* Sc4CN3 in Pm-3m: DFT-PBEsol formation enthalpy -1.60 eV atom⁻¹